DFT results

| Formula | Case | Method | Remark | Result |
|---|---|---|---|---|
| sapphire (Al$_2$O$_3$) | ($\mathrm{V_{Al}}$–$\mathrm{Y_{Al}}$) defect complex, charge 0, spin 1/2, about C1 symmetry, nucleus: O with 3 Al at 1.77 to 1.83 Å, 2.7 Å from the atom with the most spin | r²SCAN on HSE06 geometries | a lower, rearranged state exists | quadrupole coupling eQVzz/h of ¹⁷O 3.71 MHz; net spin on the atom (in its Voronoi cell) 0.031 electrons |
| ferroelectric orthorhombic HfO$_2$ | ($\mathrm{Ta_{Hf}}$–$\mathrm{Si_{Hf}}$) defect complex, charge -2, spin 1/2, about C1 symmetry, nucleus: O with 2 Hf at 2.01 to 2.21 Å and 1 Ta at 2.09 Å, 2.09 Å from the atom with the most spin | PBEsol on HSE06 geometries | the electron may be partly the host's own; the sign means little, as η is near 1 | quadrupole coupling eQVzz/h of ¹⁷O 1.49 MHz |